DFT results

1. spinel magnesium orthogermanate: TASK hole eff. mass (directional harmonic avg.) 0.843 m0
2. aluminum gallium telluride AlGaTe3 (Pmm2, #25): r²SCAN hole eff. mass (directional harmonic avg.) 0.620 m0
3. yttrium scandium indium nitride YSc2In2N5 (R3m, #160): LAK hole eff. mass (directional harmonic avg.) 0.454 m0
4. YbH4N2 (I41/amd, #141): r²SCAN (remark: 4f levels left out) hole eff. mass (directional harmonic avg.) 0.999 m0
5. CsKZn2P2 (P-3m1): PBEsol+D3 hole eff. mass (directional harmonic avg.) 0.197 m0
6. CaBAsO5 (P3121, #152): GGA-PBEsol (remark: doubtful) hole eff. mass (directional harmonic avg.) 1.467 m0
7. paraelectric thiourea (CH4N2S), [001] axis strained uniaxially by +2.4%: r²SCAN+D3(BJ) hole eff. mass (directional harmonic avg.) 1.321 m0, strain energy per atom 0.346 meV/atom, uniaxial tensile stress (negative in compression) 0.464 GPa
8. AgGaSO (P1, #1), 60% unlike-species pairs, P1 ordering: r²SCAN (remark: doubtful) hole eff. mass (directional harmonic avg.) 1.444 m0